DFT results

1. Co2Al5 [P63/mmc]: revPBE net magnetic moment 0.00 μB/atom
2. Eu2W3O12 [C2/c]: LDA net magnetic moment 0.71 μB/atom
3. GdB6 [Pm-3m]: rVV10 (remark: in its own antiferromagnetic order) net magnetic moment 0.00 μB/atom
4. tetragonal Nb5Ge3: r2SCANh net magnetic moment 0.00 μB/atom
5. braunite Mn7SiO12: LAK net magnetic moment 1.45 μB/atom
6. cubic V3Si: AM05 net magnetic moment 0.00 μB/atom
7. Fe4O5 [Cmcm]: HSE06 net magnetic moment 0.51 μB/atom
8. C16 Zr2Ni: optB88-vdW net magnetic moment 0.00 μB/atom
9. orthoferrite SmFeO3 [Pnma]: revTPSS (remark: in its own antiferromagnetic order; 4f moments left out) net magnetic moment 0.00 μB/atom; vs measured: saturation moment per atom 0.0082 μB (orthoferrite, in a saturating field, weak ferromagnetic moment of canted antiferromagnet)
10. chalcocyanite (CuSO4): r2SCAN+rVV10 (remark: in its own antiferromagnetic order) net magnetic moment 0.00 μB/atom
11. NaVSi2O6 [C2/c]: r2SCANh (remark: in its own antiferromagnetic order) net magnetic moment 0.00 μB/atom
12. V5Ge3 [I4/mcm]: r²SCAN (remark: in its own antiferromagnetic order) net magnetic moment 0.00 μB/atom